Simulation summary

At the r2SCAN level, an In atom (bonded to 6 O at 2.07 to 2.42 Å) in amorphous phase of InGaZnO<sub>4</sub> (270 K/ps quench) (defect-free, quenched sample 7) (remark: such values missed their lab check, which had only other elements; a learned potential made the glass) shows a quadrupole coupling C_Q of ¹¹⁵In of -260 MHz and a field-gradient asymmetry η of 0.53.